Q: What does DFT-r2SCAN give for MnSbO2I (P2_1/m) (remark: not the ground state)?
A: The B0 is 33 GPa.

Q: What does DFT-PBEsol give for ordered Sr2Zn0.5Cd0.5As2 (Cm)?
A: The B0 is 45 GPa.

Task: estimate the PET-OMat-S (machine-learned potential) result for ScRh2PtB (P4/mmm).
Answer: B0 195 GPa

Task: estimate the DFT-PBEsol result for AgCu2AlO4 (I-42m).
Answer: B0 127 GPa

Q: What does PET-OMat-S (machine-learned potential) give for ordered Mg0.25Hg0.75S0.5Se0.5 (Fmm2)?
A: The B0 is 46 GPa.

Task: estimate the DFT-PBEsol result for Ba2Mg2O2SeTe (P3m1).
Answer: B0 48 GPa

Task: estimate the SOGGA result for TiSiC2 (R3m).
Answer: B0 192 GPa

Q: What does PET-OMat-S (machine-learned potential) give for ZrTi2Nb6 (Fmmm)?
A: The B0 is 125 GPa.